Calculated properties

Crystal  Symmetry  Case  Theory  Remark  Result  measured
InCu₂Mg₃  P4/mmm  +0.75% biaxial strain in the (001) plane  hybrid DFT (HSE06)  -  calculated E_g 0.00 eV  -
rhombohedral bismuth  -  +3% uniaxial strain along [1-100], other dimensions held  BEEF-vdW  without LO-TO splitting  highest optical phonon frequency at Γ 103 cm^-1  unstrained Bi (rhombohedral, R-3m): highest zone-centre phonon = 90 cm⁻¹ (single crystal, 300 K, Raman scattering)
FeInF₆  P1̄  -1% uniaxial strain along [11-20]  DFT-PBEsol  -  net magnetic moment μ 0.00 μB per atom  -
Sc2SbAsO6  R3m  -  GLLB-SC  -  calculated E_g 6.42 eV  -